First-principles data

cubic perovskite cesium manganese trichloride, neutral Cl-on-Mn antisite (Cl_Mn), 30-atom cell, from the pure elements by PBEsol => formation energy E_f 2.68 eV
cubic Zn2TiO4 (zinc orthotitanate) (Fd-3m, cubic), neutral Zn vacancy (V_Zn), 28-atom cell, from the pure elements by r2SCAN => formation energy E_f 6.05 eV
Mg4SnSiO8 (C2/m), neutral Si-on-Mg antisite (4-fold site), 28-atom cell, from the pure elements by PBEsol => formation energy E_f 3.87 eV
orthorhombic Hf3Pd4Bi2Sb2 (Fmm2, orthorhombic), neutral Pd vacancy (V_Pd), 33-atom cell, from the pure elements by WC (remark: doubtful: it includes the strain energy of another functional's geometry) => formation energy E_f 1.93 eV
rhombohedral Ti2Cr2CN3 (R-3m, rhombohedral), neutral C-on-N antisite (C_N) (next to 6 Ti), 32-atom cell, from the pure elements by PET-OMat-S (machine-learned potential) => formation energy E_f 1.62 eV
tetragonal YSc2In3N6 (P4mm, tetragonal), neutral Sc-on-In antisite (Sc_In) (site 1 of 3), 48-atom cell, from the pure elements by PBEsol => formation energy E_f -4.36 eV
orthorhombic Mg3CdZn2O6 (C222, orthorhombic), neutral Mg vacancy (V_Mg) (site 1 of 2), 48-atom cell, from the pure elements by MACE-MPA-0 (machine-learned potential) => formation energy E_f 6.29 eV
tetragonal TiRh2Sn (I4/mmm, tetragonal), neutral Sn-on-Ti antisite (Sn_Ti), 32-atom cell, from the pure elements by PBEsol => formation energy E_f 2.19 eV